Computed values

Within HSE06 on r2SCAN geometries, Si_i at the 30° Si-core Shockley partial in the basal plane of SiC in P6_3mc, #186 (4H polytype, Burgers vector 1/3⟨1-100⟩, line along ⟨11-20⟩, glide plane (0001), core structure: glide set, with its core atoms paired along the line, one defect per 12.3 Å of line) (remark: not checked against measurements) is found to have a thermodynamically stable defect charge state at the core, midgap Fermi level of 1 e, a lowest-formation-energy charge state in the bulk crystal, E_F at midgap of 2 e, a (+2/+1) transition level above the bulk valence band maximum for the defect at the dislocation core of 1.47 eV, a (+1/0) transition level above the bulk valence band maximum for the defect at the dislocation core of 1.62 eV, a charge transition level ε(+3/+2) in the bulk, relative to the VBM of 0.87 eV and a charge transition level ε(+2/0) in the bulk, relative to the VBM of 2.17 eV.
Within r2SCAN, interstitial Li in amorphous WO3 (Fermi level at mid-gap) (remark: not checked against measurements; a learned potential made the glass) is found to have a thermodynamically stable charge state of 1 e.
interstitial Ni in amorphous Al2O3 (Fermi level at mid-gap) was studied in r2SCAN+rVV10 on r2SCAN geometries (remark: not checked against measurements; a learned potential made the glass), where its thermodynamically stable charge state equals 1 e.
Within PBEsol on r2SCAN geometries, an interstitial Sr solute atom in hydrogenated amorphous silicon carbonitride SiCN:H (39% H) (Fermi level at mid-gap) (remark: not checked against measurements; the glass is a bond-switching model; no lower charge was tried) is found to have a thermodynamically stable charge state of 0.00 e.
Within HSE06 on r2SCAN geometries, potassium interstitial at the 90° Shockley partial in Si in Fd-3m, #227 (Burgers vector 1/6⟨112⟩, line along ⟨110⟩, glide plane (111), core structure: glide set, with the double-period reconstruction, one defect per 15.4 Å of line) (remark: not checked against measurements) is found to have a thermodynamically stable defect charge state at the core, midgap Fermi level of 1 e, a lowest-formation-energy charge state in the bulk crystal, E_F at midgap of 1 e and a charge transition level ε(+1/-1) in the bulk, relative to the VBM of 0.87 eV.
interstitial Cs in amorphous InGaZnO4 (Fermi level at mid-gap) was studied in r2SCAN+rVV10 on r2SCAN geometries (remark: not checked against measurements; a learned potential made the glass), where its thermodynamically stable charge state equals 1 e.
an extra Li atom in amorphous SrTiO3 (Fermi level at mid-gap) was studied in HSE06 on r2SCAN geometries (remark: not checked against measurements; a learned potential made the glass), where its thermodynamically stable charge state equals 1 e.
Within r2SCAN+rVV10 on r2SCAN geometries, interstitial Na in amorphous Ga2O3 (Fermi level at mid-gap) (remark: not checked against measurements; a learned potential made the glass) is found to have a thermodynamically stable charge state of 1 e.
an interstitial Ba solute atom in hydrogenated amorphous silicon carbonitride SiCN:H (39% H) (Fermi level at mid-gap) was studied in r2SCAN (remark: not checked against measurements; the glass is a bond-switching model; no lower charge was tried), where its thermodynamically stable charge state equals 0.00 e.
interstitial Ru in amorphous Si2N2O (Fermi level at mid-gap) was studied in DD-PBE0 on r2SCAN geometries (remark: not checked against measurements; a learned potential made the glass; no lower charge was tried; the guest binds to a flaw of the glass in some cells), where its thermodynamically stable charge state equals 0.00 e.
Within r2SCAN+rVV10 on r2SCAN geometries, interstitial Y in amorphous SiO2 (Fermi level at mid-gap) (remark: not checked against measurements; a learned potential made the glass) is found to have a thermodynamically stable charge state of 1 e.
interstitial Ga in amorphous AlN (Fermi level at mid-gap) was studied in r2SCAN (remark: not checked against measurements; a learned potential made the glass), where its thermodynamically stable charge state equals 1 e.